Q: What does GGA-PBEsol give for the WC-type NbN(11-20) surface (slab thickness = 10.3 Å)?
A: The WF is 4.13 eV.
Experimentally, NbN (phase not stated) has a work function of 3.92 eV.

Q: What does DFT-LDA give for the ordered Hf0.5Ti0.5O2(110) surface (space group I41/amd) (slab thickness = 7.1 Å)?
A: The ionisation energy is 7.67 eV.

Q: What does WC give for a neutral Hf-on-Nb antisite defect (Hf_{Nb}) in NbTaHfC3 (space group P3m1) (24-atom supercell, referenced to the pure elements) (remark: doubtful: it includes the strain energy of another functional's geometry)?
A: The energy of formation is -0.81 eV.

Q: What does PW91 give for the ZnMg5O6(100) surface (space group C2/m) (slab thickness = 13.6 Å)?
A: The ionisation energy is 4.19 eV.

Q: What does optB88-vdW give for NbHfC2 (space group P3m1)?
A: The electronic DOS in a window of about ±0.4 eV centered on the Fermi energy is 0.442 states/eV per atom.

Q: What does GGA-PBE give for a neutral Li interstitial (Li_{i}) in SnHfS4 (space group P-3m1) (periodic cell with 24 atoms)?
A: The calculated largest E_g near the Fermi energy is 0.875 eV and the calculated E_gap (HOMO-LUMO) is 0.000 eV.

Q: What does HSE06@PBE give for the (111) surface of PbF2 (space group Fm-3m) (13.8 Å film)?
A: The ionisation energy is 7.86 eV.

Task: estimate the GGA-PBEsol result for a neutral Cd vacancy (V_{Cd}) in CdAs2 (space group I4122) (periodic cell with 24 atoms).
Answer: mean radial displacement of the defect's first coordination shell (positive outward) -0.059 Å and maximum host-atom displacement Δr_max 0.074 Å

Q: What does PBEsol+D3(BJ) give for the AlGa2As3(100) surface (space group Imm2) (slab thickness = 8.1 Å) (remark: doubtful: it includes the strain energy of another functional's geometry)?
A: The γ_surf is 1.00 J m⁻².

Task: estimate the rVV10 result for the Al2O3(11-20) surface (space group R3m) (slab thickness = 9.1 Å).
Answer: calculated minimum vertical band gap 3.356 eV
In experiments on bulk Al2O3 (α (corundum), R-3c), the band gap is 9.0 eV (approximate value).

Task: estimate the DFT-LDA result for the neutral Y self-interstitial (Y_{i}) in AlYO3 (space group R32) (periodic cell with 40 atoms).
Answer: M_tot per cell 1 μB and highest spin magnetic moment among all atomic sites 0.304 μB

Q: What does GGA-PBE give for BaLi4Se2I2 (space group P4/mmm)?
A: The Hill shear modulus is 9.85 GPa, the isotropic Young's modulus in the Voigt–Reuss–Hill (VRH) scheme is 25.64 GPa, the second-order elastic constant C11 is 43.02 GPa and the second-order elastic constant C12 is 19.35 GPa.

Q: What does r²SCAN give for Ta2AgLiTe6 (space group C2/m) (remark: doubtful: it includes the strain energy of another functional's geometry)?
A: The enthalpy of formation is -0.38 eV/atom.

Q: What does PBE+D3 give for a neutral Al vacancy (V_{Al}) in AlGaNAs (space group R3m) (28-atom supercell, referenced to the pure elements) (remark: doubtful: it includes the strain energy of another functional's geometry)?
A: The energy of formation is 0.65 eV.

Task: estimate the GGA-PBEsol result for the GaTlZnO4(11-20) surface (space group R3m) (slab thickness = 6.8 Å).
Answer: γ_surf 0.87 J m⁻²

Q: What does DFT-LDA give for the NiCoFe(010) surface (space group Imm2) (slab thickness = 5.2 Å)?
A: The WF is 5.11 eV.